{"formula": "LaRhP", "sg": "P213", "xc": "r2SCAN meta-GGA", "real part of the dielectric function at 633 nm": 7.4, "imaginary relative permittivity (2nk) at 633 nm": 22}
{"formula": "monoclinic Ba2Bi2Sn3", "sg": "C2/m, monoclinic", "xc": "r²SCAN+rVV10", "real part of the dielectric function at 633 nm": -5.2, "imaginary relative permittivity (2nk) at 633 nm": 20}
{"formula": "monoclinic AsCo2Ge", "sg": "P21/c, monoclinic", "xc": "r2SCAN meta-GGA", "real part of the dielectric function at 633 nm": 4.8, "imaginary relative permittivity (2nk) at 633 nm": 19}
{"formula": "MgAu6Al5", "sg": "Cmmm", "xc": "r2SCAN meta-GGA", "real part of the dielectric function at 633 nm": -31, "imaginary relative permittivity (2nk) at 633 nm": 21}
{"formula": "monoclinic CuIr2Y2", "sg": "C2/c, monoclinic", "xc": "r2SCAN meta-GGA", "real part of the dielectric function at 633 nm": 2.5, "imaginary relative permittivity (2nk) at 633 nm": 20}
{"formula": "orthorhombic Al4CaIr", "sg": "Pmma, orthorhombic", "xc": "r2SCAN meta-GGA", "real part of the dielectric function at 633 nm": 15, "imaginary relative permittivity (2nk) at 633 nm": 28}
{"formula": "tetragonal Ta2Tc", "sg": "I4/mmm, tetragonal", "xc": "r2SCAN meta-GGA", "real part of the dielectric function at 633 nm": 15, "imaginary relative permittivity (2nk) at 633 nm": 31}
{"formula": "tetragonal NiPd6Pt", "sg": "P4/mmm, tetragonal", "xc": "r2SCAN meta-GGA", "real part of the dielectric function at 633 nm": -19, "imaginary relative permittivity (2nk) at 633 nm": 19}